| compound | symmetry | case | theory | remark | lowest optical phonon at the zone centre (negative if imaginary) [cm⁻¹] |
|---|---|---|---|---|---|
| Ba3Ti2SnO9 | Pmm2 | - | rigid-ion Morse (force field) | doubtful | 95.93 |
| Cs2Pt3S2Se2 | Fmm2 | uniaxial [100] strain of +3% | DFT-PBEsol | - | 42.78 |